First-principles data

We ran r²SCAN with spin–orbit coupling on Hf4CoRh3 [I4/mmm] and found that its orbital moments (spins along [0 1 −0.15], Hf) is -0.004 μB, its orbital moments (spins along [0 1 −0.15], Co) is 0.078 μB, its orbital moments (spins along [0 1 0.85], Hf) is 0.001 μB and its orbital moments (spins along [0 1 0.85], Co) is 0.078 μB.